{"compound": "Mo", "space_group": "Im-3m", "system": "cleavage through a sheet of Pt on Mo sites in the (100) plane, 2.52 Pt per nm² or 1 per 4 primitive cells of the plane, neutral cell, cut between atomic planes 1.58 Å apart", "method": "PBEsol on rescaled r2SCAN geometries", "remark": "not checked against measurements; may be of another magnetic state", "relaxed work of separation W_sep (both surfaces combined) [J/m2]": 6.18}
{"compound": "carbon (C)", "space_group": "Fd-3m, #227", "system": "decohesion between adjacent (310) planes, each fracture surface keeps part of the same atomic plane", "method": "r2SCAN+rVV10 on r2SCAN geometries", "remark": "not checked against measurements", "ideal work of separation to form two surfaces relaxed with (1×1) periodicity [J/m2]": 12.73}
{"compound": "zirconium boride (ZrB2)", "space_group": "P6/mmm, #191", "system": "decohesion between adjacent (11-20) planes, AlB2-type phase, cut through a 1.58 Å interlayer gap, Zr and B atoms in the outermost plane of each half", "method": "DFT (r2SCAN)", "remark": "not checked against measurements", "ideal work of separation to form two surfaces relaxed with (1×1) periodicity [J/m2]": 7.14, "rigid W_sep (both faces together, unrelaxed) [J/m2]": 7.51, "σ_max of the rigid traction–separation curve [GPa]": 56.3, "crack opening at the maximum of the traction–separation curve [Å]": 0.6, "unrelaxed work of separation per bond broken [eV]": 0.91}
{"compound": "titanium disilicide (TiSi2)", "space_group": "Cmcm, #63", "system": "decohesion between adjacent (010) planes, C49, lattice axes ordered a < c < b, fracture plane in a 1.57 Å gap between atomic planes, Si in the outer layer of each face", "method": "RPBE on rescaled r2SCAN geometries", "remark": "not checked against measurements", "ideal work of separation to form two surfaces relaxed with (1×1) periodicity [J/m2]": 3.10, "rigid W_sep (both faces together, unrelaxed) [J/m2]": 3.18, "maximum traction under rigid separation (estimated at the r2SCAN peak-traction opening) [GPa]": 25.8}
{"compound": "diplatinum silicide (Pt2Si)", "space_group": "I4/mmm, #139", "system": "decohesion between adjacent (110) planes, complementary Pt- and Si-terminated surfaces, initial interplanar distance 1.39 Å at the cleavage plane", "method": "PBEsol on rescaled r2SCAN geometries", "remark": "not checked against measurements", "ideal work of separation to form two surfaces relaxed with (1×1) periodicity [J/m2]": 4.39, "rigid W_sep (both faces together, unrelaxed) [J/m2]": 4.59, "maximum traction under rigid separation (estimated at the r2SCAN peak-traction opening) [GPa]": 31.7}
{"compound": "elemental iron (Fe)", "space_group": "Im-3m, #229", "system": "decohesion at a (110) layer of interstitial hydrogen atoms, H areal density 4.55 nm⁻², i.e. 1 per 4 in-plane primitive cells, uncharged cell, interlayer spacing 1.97 Å at the cut", "method": "RPBE on rescaled PBEsol geometries", "remark": "not checked against measurements", "relaxed work of separation W_sep (both surfaces combined) [J/m2]": 3.81}
{"compound": "ZnS", "space_group": "P63mc", "system": "cleavage on the (10-10) plane, wurtzite structure, cut between atomic planes 2.20 Å apart, with Zn and S outermost on both sides", "method": "PBEsol on rescaled r2SCAN geometries", "remark": "not checked against measurements", "ideal work of separation to form two surfaces relaxed with (1×1) periodicity [J/m2]": 0.955, "rigid W_sep (both faces together, unrelaxed) [J/m2]": 1.713, "maximum traction under rigid separation (estimated at the r2SCAN peak-traction opening) [GPa]": 13.2}
{"compound": "zinc telluride (ZnTe)", "space_group": "F-43m, #216", "system": "decohesion between adjacent (111) planes, complementary Zn- and Te-terminated surfaces, initial interplanar distance 2.65 Å at the cleavage plane", "method": "r2SCAN+rVV10 on r2SCAN geometries", "remark": "not checked against measurements; may depend on the slab's thickness", "ideal work of separation to form two surfaces relaxed with (1×1) periodicity [J/m2]": 1.982, "rigid W_sep (both faces together, unrelaxed) [J/m2]": 2.18}
{"compound": "cadmium monosulfide (CdS)", "space_group": "F-43m, #216", "system": "decohesion between adjacent (110) planes, interlayer spacing 2.08 Å at the cut, mixed Cd/S termination on both faces", "method": "HSE06 on r2SCAN geometries", "remark": "not checked against measurements", "ideal work of separation to form two surfaces relaxed with (1×1) periodicity [J/m2]": 0.814}
{"compound": "ZrO2", "space_group": "P42/nmc", "system": "cleavage on the (001) plane, tetragonal structure, cut between atomic planes 0.56 Å apart, with O outermost on both sides, reconstructed in a cell of 3.60 × 7.20 Å", "method": "DFT (r2SCAN)", "remark": "not checked against measurements", "relaxed cleavage energy (sum over both faces, most stable structure found in r2SCAN) [J/m2]": 2.73}
{"compound": "iridium (Ir)", "space_group": "Fm-3m, #225", "system": "(111) cleavage with W replacing Ir atoms at the fracture plane, W areal density 3.91 nm⁻², i.e. 1 per 4 in-plane primitive cells, uncharged cell, interlayer spacing 2.22 Å at the cut", "method": "PBEsol on rescaled r2SCAN geometries", "remark": "not checked against measurements", "relaxed work of separation W_sep (both surfaces combined) [J/m2]": 5.61}
{"compound": "strontium difluoride (SrF2)", "space_group": "Fm-3m, #225", "system": "decohesion between adjacent (111) planes, CaF2 prototype, two F-terminated surfaces, initial interplanar distance 1.67 Å at the cleavage plane", "method": "r2SCAN+rVV10 on r2SCAN geometries", "remark": "not checked against measurements", "ideal work of separation to form two surfaces relaxed with (1×1) periodicity [J/m2]": 1.075, "rigid W_sep (both faces together, unrelaxed) [J/m2]": 1.086, "maximum traction under rigid separation (estimated at the r2SCAN peak-traction opening) [GPa]": 8.70}
{"compound": "tantalum monophosphide (TaP)", "space_group": "I4_1md, #109", "system": "decohesion between adjacent (001) planes, NbAs structure, interlayer spacing of 1.90 Å at the cleavage plane before separation, one face Ta-terminated and the other P-terminated", "method": "PBEsol on rescaled r2SCAN geometries", "remark": "not checked against measurements; may be of another magnetic state; the clean faces are a reconstruction, which may need heat to form", "ideal work of separation to form two surfaces relaxed with (1×1) periodicity [J/m2]": 3.88}
{"compound": "tantalum(III) nitride (TaN)", "space_group": "P-62m, #189", "system": "decohesion between adjacent (10-11) planes, ε-type structure, 0.53 Å gap at the cleavage plane, N-terminated top and bottom", "method": "RPBE on rescaled r2SCAN geometries", "remark": "not checked against measurements; may be of another magnetic state", "ideal work of separation to form two surfaces relaxed with (1×1) periodicity [J/m2]": 4.15, "rigid W_sep (both faces together, unrelaxed) [J/m2]": 4.82, "maximum traction under rigid separation (estimated at the r2SCAN peak-traction opening) [GPa]": 42.9}
{"compound": "iridium monosilicide (IrSi)", "space_group": "Pnma, #62", "system": "decohesion between adjacent (010) planes, MnP prototype, lattice parameters b < a < c, cut across a 1.63 Å interplanar gap, each side ending in Ir and Si", "method": "PBEsol on rescaled r2SCAN geometries", "remark": "not checked against measurements; may be of another magnetic state", "ideal work of separation to form two surfaces relaxed with (1×1) periodicity [J/m2]": 4.34, "rigid W_sep (both faces together, unrelaxed) [J/m2]": 4.84, "maximum traction under rigid separation (estimated at the r2SCAN peak-traction opening) [GPa]": 30.7}
{"compound": "titanium(IV) oxide (TiO2)", "space_group": "P4_2/mnm, #136", "system": "decohesion between adjacent (101) planes, rutile form, two oxygen-terminated surfaces, layer spacing at the cut 0.97 Å before cleavage", "method": "PBEsol on rescaled r2SCAN geometries", "remark": "not checked against measurements; may depend on the slab's thickness", "ideal work of separation to form two surfaces relaxed with (1×1) periodicity [J/m2]": 2.31}
{"compound": "NiSi2", "space_group": "Fm-3m", "system": "cleavage on the (100) plane, fluorite-type structure, with a stepped cut in a cell of 5.38 × 5.38 Å", "method": "DFT (r2SCAN)", "remark": "not checked against measurements", "relaxed cleavage energy (sum over both faces, most stable structure found in r2SCAN) [J/m2]": 2.98}
{"compound": "chromium disilicide (CrSi2)", "space_group": "P6_222, #180", "system": "decohesion between adjacent (0001) planes, C40, Cr–Si/Cr–Si cleavage, interplanar distance 2.10 Å at the cut", "method": "DFT (r2SCAN)", "remark": "not checked against measurements", "ideal work of separation to form two surfaces relaxed with (1×1) periodicity [J/m2]": 3.59, "rigid W_sep (both faces together, unrelaxed) [J/m2]": 3.79, "σ_max of the rigid traction–separation curve [GPa]": 37.4, "crack opening at the maximum of the traction–separation curve [Å]": 0.45, "unrelaxed work of separation per bond broken [eV]": 0.65}
{"compound": "lithium metaniobate (LiNbO3)", "space_group": "R3c, #161", "system": "decohesion between adjacent (10-11) planes, LiNbO3-type structure, stepped cut in a 5.50 Å × 9.11 Å surface cell, in-plane angle 94°", "method": "DFT (r2SCAN)", "remark": "not checked against measurements; may depend on the slab's thickness; the slab may have begun to change phase, so it may depend on the thickness", "relaxed cleavage energy (sum over both faces, most stable structure found in r2SCAN) [J/m2]": 2.18}
{"compound": "magnesium monoxide (MgO)", "space_group": "Fm-3m, #225", "system": "decohesion between adjacent (111) planes, separated into stepped faces in a 5.93 Å by 5.93 Å, 60° simulation cell", "method": "PBEsol on rescaled r2SCAN geometries", "remark": "not checked against measurements; may depend on the slab's thickness", "relaxed cleavage energy (sum over both faces, most stable structure found in r2SCAN) [J/m2]": 4.83}